At the sX-LDA level, CdScAsS in R3m shows a volume of 26 Å³ per atom. According to PBEsol, RbNa2CuS2 in I4/mmm has a volume of 27 Å³ per atom.